Crystal; Symmetry; Theory; Volume [Å³/atom]
SrAg2O2; I41/amd; DFT (PBEsol); 16.3